{"compound": "HgLaScCd", "space_group": "F-43m", "method": "DFT-PBEsol", "electronic density of states near the Fermi level (within about 0.2 eV) [states/eV per atom]": 1.440, "mean carrier speed at the Fermi energy [10⁵ m/s]": 2.125, "G_VRH [GPa]": 15.97, "Hill-averaged Young's modulus [GPa]": 44.23, "elastic stiffness coefficient c11 [GPa]": 75.12, "elastic stiffness coefficient c12 [GPa]": 58.71}
{"compound": "Zr3TiO", "space_group": "Pm-3m", "method": "DFT-HSE06", "polycrystalline Poisson's ratio ν (Hill average)": 0.246, "polycrystalline longitudinal sound velocity [km s⁻¹]": 6.405, "transverse wave speed cT in a polycrystalline solid [km s⁻¹]": 3.715, "ΘD (elastic) [K]": 470.1}
{"compound": "HfPd2Pt", "space_group": "P4/mmm", "method": "DFT-PBEsol", "electronic density of states near the Fermi level (within about 0.4 eV) [states/eV per atom]": 0.334, "highest phonon frequency at q = 0 for the cell used in the calculation [cm⁻¹]": 221.6, "mixing energy relative to HfPd3 and HfPt3 in the Pm-3m structure [meV/atom]": -19.98}
{"compound": "Mg2TaN3", "space_group": "Cmc21", "method": "DFT-r2SCAN", "E_form [eV/atom]": -1.27}
{"compound": "Li2PbBr4", "space_group": "C2/m", "method": "DFT-PBEsol", "remark": "without LO-TO splitting", "highest phonon wavenumber at q = 0 (without LO–TO splitting) [cm⁻¹]": 342}
{"compound": "LaBiO2Te", "space_group": "I4mm", "method": "DFT-PBEsol", "remark": "without LO-TO splitting", "highest phonon wavenumber at q = 0 (without LO–TO splitting) [cm⁻¹]": 410}
{"compound": "Sr2AuP", "space_group": "R-3m", "method": "PET-OMAD-S (machine-learned potential)", "K0 [GPa]": 34}
{"compound": "HgHfN2", "space_group": "R-3m", "method": "DFT-PBEsol", "remark": "doubtful", "effective mass of electrons [m₀]": 0.39}